First-principles data

Formula & Case & Theory & Remark & ¹⁷O QCC (C_Q) [MHz] \\
\hline
reduced-density amorphous InGaZnO$_{4}$ (ρ = 5.53 g cm⁻³) & O atom (bonded to 1 In, 1 Ga and 1 Zn at 1.83 to 2.06 Å), defect-free, quenched sample 3 & HSE06 on r2SCAN geometries & such values missed their lab check; a learned potential made the glass & 5.69 \\